DFT-r2SCAN run on rhombohedral ScAgSe₂ in R3̄m, rhombohedral, (101̄7) surface finished: surface energy σ = 0.4 J/m2
DFT-r2SCAN run on monoclinic Ni₄Co₃LiSi₁₄ in C2/m, monoclinic, (421) surface, spin polarisation off finished: surface energy σ = 1.4 J/m2
r2SCAN+U run on triclinic nickel dichromate in P1̄, triclinic, (001) surface finished: surface energy σ = 0.3 J/m2
DFT-PBEsol run on monoclinic RhSm₂Ca₅ in P2₁/m, monoclinic, (102̄) surface finished: surface energy σ = 0.6 J/m2